Simulation summary

BeCuAuSiSe4 in I-4, #82 by optPBE-vdW (remark: doubtful: the cell and its end members may not have kept one structure) => energy of mixing from BeCu2SiSe4 and BeAu2SiSe4 in the I-42m structure 8.105 meV/atom